Within r²SCAN + harmonic transition-state theory, H migration by the interstitial mechanism in MoC (P-6m2) (no tunneling, direction unspecified) (remark: not checked against measurements; the barrier along one axis is at rougher settings; one hop wasn't confirmed by a DFT saddle, so a barrier may be higher) is found to have a ratio of deuterium's diffusivity to hydrogen's (100 °C) of 0.33, a ratio of deuterium's diffusivity to hydrogen's (400 °C) of 0.51 and a ratio of deuterium's diffusivity to hydrogen's (800 °C) of 0.61.
H migration by the interstitial mechanism in NiSi (Pnma) (no tunneling, direction unspecified) was studied in r²SCAN + harmonic transition-state theory (remark: not checked against measurements), where its ratio of deuterium's diffusivity to hydrogen's (100 °C) equals 1.00, its ratio of deuterium's diffusivity to hydrogen's (400 °C) equals 0.84 and its ratio of deuterium's diffusivity to hydrogen's (800 °C) equals 0.77.
Within r²SCAN + harmonic transition-state theory, H diffusing interstitially in hexagonal Ti2AlN (P63/mmc, hexagonal) (no tunneling, direction unspecified) (remark: not checked against measurements) is found to have a ratio of deuterium's diffusivity to hydrogen's (100 °C) of 1.07, a ratio of deuterium's diffusivity to hydrogen's (400 °C) of 0.84 and a ratio of deuterium's diffusivity to hydrogen's (800 °C) of 0.77.
H diffusing interstitially in cubic RuSi (ruthenium monosilicide) (Pm-3m, cubic) (no tunneling) was studied in r²SCAN + harmonic transition-state theory (remark: not checked against measurements; rough, as the barrier is comparable to kT; most of the impurity would be trapped at vacancies, so a measured diffusivity would be lower), where its ratio of deuterium's diffusivity to hydrogen's (100 °C) equals 0.54, its ratio of deuterium's diffusivity to hydrogen's (400 °C) equals 0.65 and its ratio of deuterium's diffusivity to hydrogen's (800 °C) equals 0.69.